Computed values

Calculations on ZnSb2O3Cl2 (Pnma) with r²SCAN+rVV10 yield a lowest optical vibration at Γ of 5 cm⁻¹ and a highest vibration at Γ, with the longitudinal shift of 810 cm⁻¹.
Calculations on Tl₃HgBr₅ (I4/mcm) with r²SCAN+rVV10 yield a lowest optical vibration at Γ of -14 cm⁻¹ and a highest vibration at Γ, with the longitudinal shift of 179 cm⁻¹.
Calculations on Li₂Si₅O₁₁ (Aem2) with r²SCAN+rVV10 yield a lowest optical vibration at Γ of 56 cm⁻¹ and a highest vibration at Γ, with the longitudinal shift of 1284 cm⁻¹.
Calculations on Ba₅Zr₅Ge₂S₁₉ (P2₁) with r²SCAN+rVV10 yield a lowest optical vibration at Γ of 30 cm⁻¹, a highest vibration at Γ, with the longitudinal shift of 450 cm⁻¹ and a mean frequency of the polar vibrations of 88 cm⁻¹.